First-principles data

Mg3Pt7 (1 0 0) (space group C2/m), 20.8-Å-thick slab by r²SCAN => surface energy per unit area 1.51 J m⁻²
Au5Ag4Ge (1 1 0) (space group P4/mmm), 8.2-Å-thick slab by r²SCAN => surface energy per unit area 0.96 J m⁻²
MgYTl (10-10) (space group P-62m), 6.5-Å-thick slab by r²SCAN => surface energy per unit area 1.27 J m⁻²
CoPdSn2 (space group P-3m1), (10-10) surface, 6.8 Å film by BLYP (remark: doubtful: it includes the strain energy of another functional's geometry) => surface energy per unit area 0.69 J m⁻²
gallium tantalate (1 0 0) (space group Pna2_1), 8.4-Å-thick slab by MACE-MPA-0 (machine-learned potential) => surface energy per unit area 0.91 J m⁻²
CrCo (0 0 1) (space group Pmma), 8.6-Å-thick slab by r²SCAN => surface energy per unit area 3.18 J m⁻²
VPd5 (space group Cmmm), (100) surface, 7.7 Å film by HSE06 (remark: doubtful: it includes the strain energy of another functional's geometry) => surface energy per unit area 1.57 J m⁻²
Ti3Pd4In2 (10-10) (space group P-3m1), 7.7-Å-thick slab by MACE-MPA-0 (machine-learned potential) => surface energy per unit area 1.40 J m⁻²
In8Al (space group I4/mmm), (100) surface, 5.1 Å film by PET-MAD-S 1.6 (machine-learned potential) => surface energy per unit area 0.47 J m⁻²
Sr4AuGa (1 1 0) (space group P4/mmm), 8.2-Å-thick slab by PBEsol => surface energy per unit area 0.52 J m⁻²
Pb5S2Se3 (space group Immm), (010) surface, 12.1 Å film by r2SCAN+SOC => surface energy per unit area 0.16 J m⁻²
RbK4CuSb2 (11-20) (space group R-3m), 11.8-Å-thick slab by r²SCAN => surface energy per unit area 0.33 J m⁻²
BaPt2In (space group P63/mmc), (10-10) surface, 12.0 Å film by r²SCAN => surface energy per unit area 1.22 J m⁻²
potassium aurate (1 0 0) (space group Cmcm), 4.3-Å-thick slab by r²SCAN => surface energy per unit area 0.20 J m⁻²
Sc2GaSn3 (0 0 1) (space group I4_1/amd), 15.1-Å-thick slab by r2SCAN+D3(BJ) => surface energy per unit area 1.12 J m⁻²
Sc5AuAl4 (space group P4/mmm), (110) surface, 4.8 Å film by PBEsol => surface energy per unit area 1.39 J m⁻²
LiVSe2 (11-20) (space group R3m), 10.1-Å-thick slab by HSE06 => surface energy per unit area 0.59 J m⁻²
Hf2Ti3Ge4 (0 1 0) (space group P2_1/c), 3.4-Å-thick slab by PET-OMAD-S (machine-learned potential) => surface energy per unit area 2.23 J m⁻²
barium sulfate (0 0 1) (space group Pnma), 7.1-Å-thick slab by MACE-MPA-0 (machine-learned potential) => surface energy per unit area 0.38 J m⁻²
Ti2FeIn (1 1 0) (space group P4/mmm), 6.1-Å-thick slab by SevenNet-0 (machine-learned potential) => surface energy per unit area 1.53 J m⁻²
scandium polonide (11-20) (space group P6_3/mmc), 4.0-Å-thick slab by LDA => surface energy per unit area 0.66 J m⁻²
K2PdTe2 (1 0 0) (space group Immm), 8.0-Å-thick slab by PBEsol => surface energy per unit area 0.62 J m⁻²
Ni3Ge2 (0001) (space group R-3m), 12.2-Å-thick slab by vdW-DF-cx (remark: doubtful: it includes the strain energy of another functional's geometry) => surface energy per unit area 1.70 J m⁻²
silicon carbide (0 1 0) (space group Amm2), 15.7-Å-thick slab by Tersoff (force field) (remark: doubtful: the reference from which the result counts may be unsound) => surface energy per unit area 0.47 J m⁻² [measured: SiC (phase not stated): mean surface energy = 2.8 J/m² (ceramic)]
SnZnGe2O6 (0 0 1) (space group C2/c), 10.6-Å-thick slab by HISS (remark: doubtful: it includes the strain energy of another functional's geometry) => surface energy per unit area 0.57 J m⁻²
MgMnP (1 0 0) (space group P4/nmm), 7.4-Å-thick slab by PBEsol => surface energy per unit area 1.49 J m⁻²
VRh4Pt4 (1 1 0) (space group I4/mmm), 5.8-Å-thick slab by PET-OMat-S (machine-learned potential) => surface energy per unit area 2.02 J m⁻²
Ca3NiIn3Ge2 (10-10) (space group P-62m), 18.9-Å-thick slab by HSE06 (remark: doubtful: it includes the strain energy of another functional's geometry) => surface energy per unit area 0.97 J m⁻²
Hf5In (space group P-62m), (10-10) surface, 18.8 Å film by BEEF-vdW (remark: doubtful: it includes the strain energy of another functional's geometry) => surface energy per unit area 2.20 J m⁻²
MnFe2Ni3 (1 0 0) (space group C2/m), 11.1-Å-thick slab by PBEsol (remark: doubtful: the cells may be in different spin or electronic states, so their differences needn't come from the stated change) => surface energy per unit area 2.98 J m⁻²
Mg2SnSiP4 (space group I-4), (100) surface, 8.7 Å film by r²SCAN => surface energy per unit area 1.08 J m⁻²
La4Ag2O (0 0 1) (space group I4/mmm), 15.1-Å-thick slab by r2SCAN+D4 => surface energy per unit area 0.82 J m⁻²